DFT results

r2SCAN+rVV10 run on adsorbate-free (100) surface of Si0.5Ge0.5 with p(2×2)-ordered tilted dimers, surface Si atom (bonded to 3 Ge; 0.9 Å below the surface's top heavy atom) (remark: one random arrangement of the alloy) finished: shortest bond length Si-Ge = 2.35 Å, longest bond length Si-Ge = 2.44 Å